First-principles data

the (1 0 0) tetragonal ThRhSi₃ surface (I4mm) (6.4 Å thick) was studied in r2SCAN+SOC (remark: doubtful: it includes the strain energy of another functional's geometry), where its γ_surf equals 1.3 J/m2.
the (112̄0) trigonal InGaAsSb surface (P3m1) (8.7 Å thick) was studied in PBE, where its γ_surf equals 0.2 J/m2.
Within PBEsol, the (112̄0) rhombohedral ScTaC₂ surface (R3̄m) (4.8 Å thick) is found to have a γ_surf of 3.6 J/m2.
The (010) surface of ZrGe2 (Cmcm) (22.3 Å film) was studied in PBE (remark: doubtful: it includes the strain energy of another functional's geometry), where its γ_surf equals 1.2 J/m2.
Within optB88-vdW, the (010) surface of ScGaAlN3 (Imm2) (4.4 Å film) (remark: doubtful: it includes the strain energy of another functional's geometry) is found to have a γ_surf of 1.3 J/m2.
the (0 1 0) monoclinic AuAl surface (P2₁/m) (5.2 Å thick) was studied in PBEsol (remark: doubtful: it includes the strain energy of another functional's geometry), where its γ_surf equals 1.2 J/m2.
Within PBEsol, the (1 0 0) orthorhombic GeSc₂Se₂Te₂ surface (Imm2) (5.6 Å thick) is found to have a γ_surf of 0.2 J/m2.
The (100) surface of Li2BaGa2 (I4/mmm) (9.9 Å film) was studied in PET-OMat-S (machine-learned potential), where its γ_surf equals 0.4 J/m2.